{"formula": "ordered Mg₀.₇₅Hg₀.₂₅Te", "sg": "P-43m", "case": "+3% uniaxial strain along [001], other dimensions held", "xc": "AM05", "remark": "without LO-TO splitting", "highest zone-center phonon frequency [cm⁻¹]": 268}
{"formula": "LuPtGe3", "sg": "I4mm", "xc": "r²SCAN", "density [g/cm³]": 10.22, "mean distance to the nearest neighbour [Å]": 2.575, "lattice constant a [Å]": 4.424, "lattice constant c [Å]": 9.763, "mean distance from the Lu site to its 17 nearest neighbours [Å]": 3.331}
{"formula": "Al2 In1 N4 Y1", "sg": "I-4", "case": "+1.5% biaxial strain in the (001) plane", "xc": "PBEsol on HSE06 bands with spin–orbit coupling", "electron mobility at 300 K (mean over directions) [cm²/(V s)]": 471.6, "electron mobility at 300 K (in the strained plane, on average) [cm²/(V s)]": 513.9, "electron mobility at 300 K (normal to the strained plane) [cm²/(V s)]": 386.9, "hole mobility at 300 K (mean over directions) [cm²/(V s)]": 10.80, "hole mobility at 300 K (in the strained plane, on average) [cm²/(V s)]": 11.67, "hole mobility at 300 K (normal to the strained plane) [cm²/(V s)]": 9.074}
{"formula": "Se4 Sn3 Sr1", "sg": "Cmmm", "xc": "r²SCAN", "calculated band gap [eV]": 0.00}